Computed values

amorphous InGaZnO4 (cooled at 270 K/ps), Zn atom (bonded to 5 O; to 4 O without the defect; 3.71 Å from the defect) at interstitial H (charge +1; as a hydroxyl; nearest metals Ga at 2.5 Å, In at 2.7 Å, Zn at 3.0 Å, In at 3.2 Å and Ga at 3.6 Å) by r²SCAN (remark: not checked against measurements; a learned potential made the glass; without the cell's charged background, about 0.2 eV higher per unit of positive charge; with the core hole its sign may differ) → Zn 1s BE shift (initial state only) vs. mean Zn BE of the defect-free film -0.32 eV, initial-state chemical shift of the Zn 1s XPS binding energy from the same atom's defect-free value -0.12 eV